According to DFT-HSE06, orthorhombic TiHfSrBaO6 (space group No. 47) (remark: doubtful: it includes the strain energy of another functional's geometry) has an energy of mixing from BaSrTi2O6 and BaSrHf2O6 in the P4/mmm structure of 11.94 meV/atom.